Calculated properties

CaZnSi (P63/mmc), V_{Si}^{0} defect, 24 atoms per supercell, pure elements as reference by PET-OMAD-S (machine-learned potential) → formation enthalpy 1.97 eV
K2NaMnCl6 (I4/m), neutral K interstitial, 30-atom cell, from the pure elements by r2SCAN+rVV10 (remark: doubtful: it includes the strain energy of another functional's geometry) → formation enthalpy -2.23 eV
CaLa9Y2 (P4/mmm), neutral Ca interstitial, 24-atom cell, from the pure elements by r²SCAN → formation enthalpy 0.77 eV
Sn2Ge5 (P1), Ge_{Sn}^{0} defect (site 2 of 4), tin-rich, 28 atoms/cell by GGA-PBEsol → formation enthalpy -0.08 eV